Calculated properties

At the hybrid DFT (HSE06) level, the Pt$_4$CuGa(100) surface [No. 12] (film thickness 22.0 Å) shows a vacuum work function of 5.6 eV. According to r2SCAN+rVV10, the (11-20) surface of La2FeSnO6 [R-3] (8.7 Å film) (remark: not the ground state; doubtful: the cell's symmetry or starting geometry may have kept it from a lower structure) has a vacuum work function of 4.7 eV. According to DFT-PBEsol, a (100) film of Sc$_2$AlN$_3$ (~11 Å slab cut parallel to {211} of the cubic parent structure, with Y occupying the outermost Sc sites) has a vacuum work function of 3.2 eV. According to DFT (LDA), the CaMnFeGe$_2$(100) surface [No. 119] (film thickness 3.9 Å) has a vacuum work function of 3.7 eV. At the DFT-PBEsol level, the Ni$_3$Si(100) surface [No. 139] (film thickness 3.5 Å) shows a vacuum work function of 4.8 eV. At the DFT-PBEsol level, a (100) film of BaPtGa3 (about 11 Å thick, with Al for the outermost Ga) shows a vacuum work function of 3.6 eV. According to DFT-PBEsol, the (10-10) surface of Mn5Ir [P-62m] (11.3 Å film) has a vacuum work function of 4.4 eV. At the DFT-PBEsol level, the Cu$_5$Si(10$\bar{1}$0) surface [No. 189] (film thickness 7.6 Å) (remark: doubtful) shows a vacuum work function of 4.6 eV.